- Rb2Sn2O3 (space group I213), gap: G0W0, wavelength: 450, thickness: 500: r2SCAN+rVV10 with independent particles and G0W0's gap, at 450 nm refractive index at 450 nm (for photon energies below the direct gap) 2.25, birefringence at 450 nm (if below the direct band gap) 0.000
- Ca2AlSbO6 (space group R3): r2SCAN computed minimum vertical gap between the valence and conduction bands 4.75 eV